Simulation summary

1. hydrolysis of the Ti–O bond in the TiO2 cluster model Ti(OH)F2-OTi(OH)3 by H2O in aqueous solution, 3 extra explicit H2O, pure water, hydrolysis reaction: ωB97M-V/C-PCM//B3LYP-D4 (remark: this method missed its lab check; includes the metal's uptake of water; the metal may hold too few waters; forms with a further bridge, which can be much lower, were left out) free energy of the pre-reaction complex with respect to the isolated reactants at 25 °C -41.7 kJ/mol, G(TS) − ΣG(isolated reactants) for Ti–O bond cleavage at 25 °C 18.9 kJ/mol, Gibbs free energy change from the separated reactants to the product complex at 25 °C -13.4 kJ/mol
2. aqueous-phase attack of the OH⁻ ion that cleaves the Si–N bond of Si(OH)3-NHSiH3 (a cluster representing silicon nitride), microsolvated by 2 extra waters, 1 mol/L etchant, associative route, not the most favorable path found: LC-ωPBE-D3(BJ)/SMD//B3LYP-D4 (remark: this method missed its lab check; ωB97M-V's Si-N barriers are far below those from measured etch rates) free energy of activation ΔG_act (25 °C, max. rise from reactants or any prior minimum) 58.2 kJ/mol
3. monoclinic HfO2(-111) with oxygen replaced by sulfur at 6.9 per nm², starting from the clean surface, recoil ejection of HfS from the surface, outward-normal kick to the whole HfS group incl. shared ligands, 4 Hf-S and 1 S-Hf bonds to the surface, Hf 1.21 Å below the highest atom, 1.31 nm² cell, 0 K: r2SCAN molecular dynamics (remark: not checked against measurements; the threshold for a recoil of one of its atoms alone could be quite different) threshold energy for recoil ejection of Hf in the form of HfS3 16.2 eV
4. polar orthorhombic (Pca21) ZrO2 with Sr on 6.25% of the cation sites and W on 6.25% of the cation sites, stress-free, one quasi-random Zr28Sr2W2O64 cell, uniform polarization reversal with the polar and spacer layers swapping roles: DFT-r2SCAN (remark: not checked against measurements) switching barrier Eb 15.6 meV per formula unit, energy offset of the reversed-polarization state from the starting state, without dopant migration -6.2 meV per formula unit, Ps along c (ΔP/2) 48.8 μC/cm2
5. splitting of surface-bound HI into hydrogen and iodine adatoms on the (111) face of iridium precovered with 13.6 fluorine atoms per square nanometer, slab cell with a surface area of 1.03 nm²: harmonic transition-state theory on RPBE//rev-vdW-DF2 (remark: an adsorbed state may be short-lived) log10 kf(200 °C) in s⁻¹ 9.6, log10 kf(300 °C) in s⁻¹ 10.2, log10 kf(400 °C) in s⁻¹ 10.5
6. H/Si(001)-(2×1), H-covered everywhere but the reaction site, reaction SiH2Br2(g) → SiH2Br* + Br* (dissociative adsorption) at neighbouring atoms of two dimers in one row (bare Si and bare Si), in-plane supercell area 2.36 nm²: RPBE//r2SCAN+rVV10 (remark: not checked against measurements) binding energy before reaction (negative if bound) 0.11 eV, reaction energy relative to the separated reactants -1.97 eV
7. amorphous phase of In-Ga-Zn-O with 3:1:1 cation stoichiometry, O atom (bonded to 2 In and 1 Ga at 1.87 to 2.16 Å) (the higher in coupling of 2 such), melt-quench model no. 6, without defects: r2SCAN with semicore states (remark: such values missed their lab check; a learned potential made the glass) ¹⁷O quadrupolar coupling constant C_Q 5.22 MHz
8. aqueous [V(NH3)(H2O)5]³⁺ + e⁻ → [V(NH3)(H2O)5]²⁺: LC-ωPBE-D3(BJ)/SMD//B3LYP-D4 with no outer waters and a literature proton hydration energy (remark: the same calculation in ωB97M-V/SMD missed its lab check; the method's mean absolute error on like measurements is 0.44 V) standard reduction potential vs. SHE 0.57 V